r²SCAN+D4 gives the (10-1) surface of AgBi2F12 in P-1 a surface energy σ of 0.2 J/m^2.

HSE06 predicts that α-MnMoO4-type CrVO4 has a net magnetic moment μ of 0.0 μ_B/atom.